compound, space group, method, remark, formation energy [eV/atom], measured
Na2HgSnS2Te2, Fmm2, PBEsol, -, -0.49, -
Cs2Ag3I2Br3, C2/m, SevenNet-0 (machine-learned potential), -, -1.00, -
HfPtS4, P-3m1, SCAN, doubtful: it includes the strain energy of another functional's geometry, -1.16, -
Co4IrNiAl2, Cmmm, r2SCAN-L, doubtful: it includes the strain energy of another functional's geometry, -0.22, -
Ba2Sr4TiO8, I4/mmm, r2SCAN, -, -3.02, -
U2Nb, P6/mmm, HSE06, -, -0.01, -
BaLi4GeSi2, P4/mmm, BEEF-vdW, -, -0.21, -
Ti2Mn2Ir2AlGe, P-4m2, PET-OMat-S (machine-learned potential), -, -0.66, -
Ag2P2Se7, C2/m, HSE06, doubtful: it includes the strain energy of another functional's geometry, 0.19, -
HfV3In2C2, P3m1, RPA@r2SCAN, -, -0.46, -
Pt5Si2, C2/c, PBEsol, -, -0.54, -
SnTeSe4, C2/m, MS2, doubtful: it includes the strain energy of another functional's geometry, -0.19, -
TiRhPdGa, F-43m, HSE06, doubtful: it includes the strain energy of another functional's geometry, -0.89, -
AgNaIn2Te4, I-4, r2SCAN, -, -0.55, -
Au2CdSiTe4, I-42m, r2SCAN, -, -0.15, -
KNaTlPO4, I-4, WC, -, -1.99, -
Ga5PAs4, R-3m, WC, doubtful: it includes the strain energy of another functional's geometry, -0.06, -
Ti2SiGeO8, I-4m2, PBEsol, -, -2.61, -
Si5Ge2Sn3, Imm2, N12, -, 0.13, -
GaGeTe3, P-31m, rev-vdW-DF2, -, -0.10, -
Hf4BC3, Pm-3m, MS2, -, -0.83, -
Ru3Ir2Si5, C2/m, LDA, doubtful: it includes the strain energy of another functional's geometry, -0.57, -
SrLaZn2Si2, Pmma, SevenNet-l3i5 (machine-learned potential), -, -0.55, -
niobium(IV) carbide, Immm, r2SCAN, -, -0.70, NbC (Fm-3m): formation enthalpy -140.7 kJ/mol (298 K)